Computed values

Within DFT-r2SCAN, rubidium zinc arsenide (Rb2Zn5As4) [No. 63] is found to have a conduction-band effective mass along a of 0.14 mₑ, an effective electron mass in the c direction of 0.15 mₑ and a m_e* along b of 0.22 mₑ.
Rh3Te4 [C2/m] was studied in DFT-r2SCAN, where its rhodium 4d occupation number per atom equals 8.4, its DOS-weighted average of E − E_F over occupied Rh 4d states equals -2.73 eV, its tellurium 5s occupation number per atom equals 1.8, its DOS-weighted average of E − E_F over occupied Te 5s states equals -12.13 eV, its tellurium 5p occupation number per atom equals 4.0 and its DOS-weighted average of E − E_F over occupied Te 5p states equals -4.00 eV.
Sr2Mg5In5 intermetallic [No. 47] was studied in DFT-r2SCAN, where its C11 equals 75.9 GPa, its C12 equals 27.1 GPa, its C13 equals 23.9 GPa, its C22 equals 58.1 GPa, its C23 equals 23.1 GPa and its C33 equals 61.7 GPa.
Within DFT-r2SCAN, NaWO6P [No. 14] is found to have an energy spacing of the two uppermost valence bands of 0.00 eV.
nickel gold telluride (Ni3Au3Te8) [No. 166] was studied in r2SCAN+rVV10, where its V_zz(Ni) equals -1.08 ×10²¹ V/m², its η of the EFG at Ni equals 0.74, its Ni quadrupolar coupling constant C_Q (absolute value) equals 4.25 MHz and its highest NQR transition frequency for Ni equals 2.31 MHz.
Within r2SCAN+rVV10 shifted to the HSE06 gap, LaAgSnSe3 [Cmcm] is found to have a n_∞ of 3.20, an ion-clamped dielectric constant of 10.3, an index of refraction n for 589 nm light of 3.91, a birefringence Δn at long wavelengths of 0.387, an optical birefringence at 589 nm of 0.665 and a threshold energy for direct absorption of 1 per micrometer of 2.20 eV.
RbGaUBr6 [P-31c] was studied in r2SCAN+U, where its computed bandgap equals 1.5 eV.
Within r2SCAN+rVV10, rubidium silver zirconium selenide (RbAgZrSe3) [No. 11] is found to have a hole eff. mass (b direction) of 0.33 mₑ, a hole effective mass along [101] of 1.1 mₑ and an effective mass of holes at an angle of 8° to [10−1] of 15 mₑ.